DFT-HSE06 predicts that a (100)-oriented surface of In3GaAlSb5 [Imm2, orthorhombic] (4.5 Å film) has an electron affinity of 3.7 eV.

r2SCAN+SOC gives Zr2Ti3Ge4 [P21/c, monoclinic] a density of states within about 0.4 eV of the Fermi level of 0.587 states/eV per atom.

DFT (LDA) gives Pd2OCl2 [I41/amd, tetragonal] a calculated widest gap near the Fermi level of 0.515 eV and a calculated gap between filled and empty levels of 0.515 eV.

DFT-PBEsol gives P substituting for N (next to 6 Ta) in Ta2MoN3 [P-6m2] (1 in 12) a density of states within about 0.4 eV of the Fermi level of 0.329 states/eV per atom.